## Ti₃GeN₂ [P6₃/mmc, hexagonal], element: Ge, at: M
a learned potential, harmonic, on a structure that the potential relaxed and DFT didn't results
lowest Γ-point optical phonon frequency from a machine-learned potential (negative if imaginary): 86 cm⁻¹
ω_max(Γ) (MLIP, no LO-TO splitting): 567 cm⁻¹
lowest vibrational wavenumber among modes that double the unit cell (machine-learned force field, negative when imaginary): 47 cm⁻¹
largest imaginary phonon frequency from a machine-learning potential (given as negative, 0 if none): 0 cm⁻¹
phonon ω_max (MLIP): 591 cm⁻¹
⟨ωph⟩ (ML potential): 344 cm⁻¹

## B-type Sc2O3 [C2/m]
r²SCAN results
static dielectric constant: 23.2
measured: Sc2O3 (Ia-3): static permittivity 14.5